Calculated properties

According to HSE06, a Ge atom occupying a P lattice site (site 1 of 5) in ordered Ta0.375Nb0.625P [P1, no. 1] (1-in-16 replacement) (remark: doubtful: it includes the strain energy of another functional's geometry) has an energy of substitution of 2.07 eV.
At the SG4 level, a Sn atom occupying a Mo lattice site in A15 Mo3Ge [Pm-3n, no. 223] (1-in-24 replacement) (remark: doubtful: it includes the strain energy of another functional's geometry) shows an energy of substitution of 2.56 eV.
At the HSE06 level, a Bi atom occupying a Ta lattice site (next to 2 Mo, 2 Ta and 4 W) in Ta3W3Mo2 [Amm2, no. 38] (1-in-12 replacement) shows an energy of substitution of 2.99 eV.
At the AM05 level, a Lu atom occupying a Nb lattice site in wolframite-type indium orthoniobate (1-in-4 replacement) (remark: doubtful: it includes the strain energy of another functional's geometry) shows an energy of substitution of 3.05 eV.
At the GGA-PBEsol level, Zn substituting for Cu in NaCu3V4O12 [Im-3] (1 in 6) shows an energy of substitution of -1.38 eV.
At the PET-OMat-S (machine-learned potential) level, a Cd atom occupying an Au lattice site (next to 7 Al) in CoAu3Al6 [P3m1, no. 156] (1-in-12 replacement) shows an energy of substitution of 1.89 eV.
According to HSE06, a Sn atom occupying an Al lattice site in cubic Laves phase lanthanum dialuminide [Fd-3m, no. 227] (1-in-32 replacement) (remark: doubtful: it includes the strain energy of another functional's geometry) has an energy of substitution of -0.24 eV.
According to GGA-PBEsol, a Sb atom occupying a S lattice site (site 1 of 3) in alpha′-digallium trisulfide [Cc, no. 9] (1-in-24 replacement) has an energy of substitution of 2.30 eV.
According to BEEF-vdW, a Si atom occupying a B lattice site in AgBO2 (silver metaborate) [C2/m, no. 12] (1-in-8 replacement) has an energy of substitution of 0.77 eV.
At the r²SCAN-L level, P substituting for C (site 1 of 3) in TiHfCN [P4mm] (1 in 12) (remark: doubtful: it includes the strain energy of another functional's geometry) shows an energy of substitution of 2.55 eV.
At the GGA-PBEsol level, a Ga atom occupying a Pb lattice site (site 2 of 2) in Pb3O4 (trilead tetraoxide) [Pbam, no. 55] (1-in-12 replacement) shows an energy of substitution of -0.25 eV.
According to rVV10, an I atom occupying a Se lattice site (site 5 of 5) in ZrPt3Se5Te3 [P3m1, no. 156] (1-in-15 replacement) has an energy of substitution of 0.07 eV.